DFT results

Calculations on a surface N atom (bonded to H and Si, and to Ta of the adsorbate; 1.1 Å below the adsorbate-free surface's top heavy atom) beside intact adsorbed TaCl5 on non-crystalline Si3N4 functionalized with NH2 at 4.3 groups/nm² and NH at 4.3 groups/nm² (areal coverage of 0.86 per square nanometer) with r²SCAN ΔSCF on r²SCAN+rVV10 geometries (remark: its lab check passed, but had no case like this; one small patch, and a learned potential made the glass; the surface is metastable, as it has a lower form; a bond of the surface opens) yield a N 1s binding energy (referenced to the vacuum level of the adsorbate-free surface, calibrated to one measured line) of 401.18 eV, an E_B(N 1s) − E_B(substrate N 1s) of 0.16 eV, an initial-state component of the N 1s binding energy shift with respect to the substrate line of 0.38 eV and a final-state (screening) contribution to the N 1s binding energy shift from the substrate line of -0.22 eV.
Calculations on an O atom (bonded to 1 In and 2 Zn; to 1 In and 3 Zn without the defect; 3.91 Å from the defect) at interstitial H (charge +1; as a hydroxyl; nearest metals Zn at 2.4 Å, Zn at 2.4 Å, In at 2.7 Å, In at 2.7 Å and In at 2.7 Å) in InGaZnO4 in a low-density amorphous state at 5.24 g/cm³ with r2SCAN (remark: such values missed their lab check; a learned potential made the glass) yield a NQCC C_Q for ¹⁷O of 4.18 MHz and an electric-field-gradient (EFG) asymmetry η of 0.19.
With LAK on r²SCAN geometries, we obtain for an O atom (bonded to 4 In; 2.80 Å from the defect) at an O vacancy holding two H (charge +2; as one H on metal and a hydroxyl; the missing O was bonded to 3 In; nearest metals In at 2.1 Å, In at 2.1 Å, In at 2.3 Å, In at 3.4 Å and In at 3.6 Å) in amorphous InZnO_x (In/Zn = 5/1) (remark: such values missed their lab check; a learned potential made the glass; includes a lasting rearrangement of the glass) a NQCC C_Q for ¹⁷O of 1.18 MHz.
With HSE06-D3(BJ)//r²SCAN+rVV10 with a ωB97M-V cluster correction, we obtain for the reaction Si3H8(g) + H* → Si2H5* + SiH4(g) (exchange with a surface group; the molecule's Si atom gives one of its own H atoms to the leaving group, and takes the surface's) at a surface Si atom on Si(111):H (computational cell spanning 1.15 nm^2) (remark: not checked against measurements; the saddle covers only part of the step) a transition-state energy above the adsorbed reactants of 1.65 eV, a ΔE‡ relative to separated reactants of 1.23 eV, a reverse barrier height measured from the adsorbed product state of 1.96 eV and an overall energy barrier including desorption (largest rise from any state to a subsequent one) of 1.65 eV.
Calculations on the reaction [C6H17N2Si]* + Mo(CO)6 → [C6H17N2Si]Mo(CO)5* + CO at a full inhibitor layer of bis(dimethylamino)dimethylsilane (bound by SiMe2(NMe2)2 → SiC6H17N2* + ½ H2; 2.0 per nm²) on clean Mo(110) (surface cell area 1.54 nm², p = 10 Pa) with transition-state theory on rev-vdW-DF2//r²SCAN+rVV10 (remark: not checked against measurements; an unconfirmed saddle; other bonds change too; with estimated vibrations) yield a log10 of the site-normalised net rate (s⁻¹) at 150 °C, parallel reactions not considered of -21.9, a log10 of the site-normalised net rate (s⁻¹) at 250 °C, parallel reactions not considered of -18.2 and a log10 of the site-normalised net rate (s⁻¹) at 350 °C, parallel reactions not considered of -15.6.
With HSE06, we obtain for a Si atom (bonded to 3 Si at 2.37 to 2.41 Å; 0.0 Å from the defect's centre; 1.0 Å into the Si from the interface) at a Si dangling bond (backed by three Si) (charge -1; 1.0 Å into the Si from the interface) in a stack of (001) silicon with a nitrided SiO2 dielectric (remark: one small model of the interface) a ground-state intrinsic atomic orbital (IAO) charge on the silicon atom of -0.30 e.
Calculations on B2 osmium monosilicide (cell and coordinates from the r²SCAN meta-GGA) with LAK + Boltzmann transport with a constant mean free path (remark: not checked against measurements) yield a transverse orbital magnetoresistance Δρ/ρ at Bλ = 100 T nm (averaged over three axes) of 2.3 %, a transverse orbital magnetoresistance Δρ/ρ at Bλ = 1000 T nm (averaged over three axes) of 48 %, an orbital Δρ/ρ (B ∥ I, three-axis average, Bℓ = 100 T nm) of 1.2 % and an orbital Δρ/ρ (B ∥ I, three-axis average, Bℓ = 1000 T nm) of 18 %.
Calculations on interstitial H in amorphous In-Ga-Zn oxide (In:Ga:Zn = 4:2:3) (charge -1, as a hydroxyl whose O is bonded to In at 2.30 Å, In at 2.33 Å, In at 2.33 Å, with the next O 2.35 Å from H) with r2SCAN (remark: a learned potential made the glass; this method's wavenumbers just missed their lab check) yield an ω(O-H), harmonic stretch of 3638 cm^-1, an O–H bond length of 0.971 Å and a net Bader charge of H of 0.56 e.